| Crystal | Case | Method | Remark | Lower bound on log10(r_uptake on W(110) / r_uptake on Si₃N₄) at 150 °C | Upper bound on log10 of the uptake-rate ratio, W(110) to Si₃N₄, at 150 °C |
|---|---|---|---|---|---|
| bare W(110) versus amorphous Si3N4 with 4.3 NH2 and 4.3 NH per nm² | initial uptake of Mo(C6H6)2 after the inhibitor acetic acid (100 Pa; a full layer wherever it stays), precursor at 10 Pa | transition-state theory on optB88-vdW//r²SCAN+rVV10 (no better than guessing on published processes) | r2SCAN+rVV10 missed its lab check on sticking probabilities; first steps on ideal surfaces, not a film's selectivity; one patch of a glass that a learned potential made; the limits are for a further step that takes 1 s or no time; the slab has a lower form; this approach missed its lab check on selectivity; uptake on Si3N4 is rough; uptake on W(110) is rough | -21.1 | -11.2 |